DFT results

- SiO2(101) (α-cristobalite, 4.9 single silanols/nm²), reaction O-Sn(NMe2)(OH)2* + H2O → O-Sn(OH)3* + HNMe2 (co-reactant's ligand exchange; following O-H* + Sn(NMe2)4 → O-Sn(NMe2)3* + HNMe2 and then O-Sn(NMe2)3* + H2O → O-Sn(NMe2)2(OH)* + HNMe2 and then O-Sn(NMe2)2(OH)* + H2O → O-Sn(NMe2)(OH)2* + HNMe2; the grafted Sn is bonded to one O of the surface), 1.63 nm² cell: transition-state theory on RPBE//r2SCAN+rVV10 (remark: r2SCAN+rVV10 missed its lab check on barriers) lg(r/s⁻¹) per vacant site for reaction from the gas phase at 200 °C and 1 Torr 1.7, lg(r/s⁻¹) per vacant site for reaction from the gas phase at 300 °C and 1 Torr 1.8, lg(r/s⁻¹) per vacant site for reaction from the gas phase at 400 °C and 1 Torr 1.8
- slab of Ge(110) whose top-layer atoms are each capped with one H, etch step (*Ge)(*GeH)2GeCl + H2O(g) → (*Ge)(*GeH)GeCl(OH) + *GeH2 (H2O breaking the Ge-Ge chain bond), 1.36 nm² cell: transition-state theory on HSE06-D3(BJ)//r2SCAN+rVV10 (remark: r2SCAN+rVV10 missed its lab check on barriers) log10 of the rate of passage through the TS in s⁻¹ per free site from the gas-phase reactant at 1 Torr and 25 °C -36.7, log10 of the rate of passage through the TS in s⁻¹ per free site from the gas-phase reactant at 1 Torr and 250 °C -19.9, log10 of the rate of passage through the TS in s⁻¹ per free site from the gas-phase reactant at 1 Torr and 600 °C -10.8, log₁₀[k(25 °C)/s⁻¹] for reaction from the adsorbed complex -31.2, log₁₀[k(250 °C)/s⁻¹] for reaction from the adsorbed complex -13.4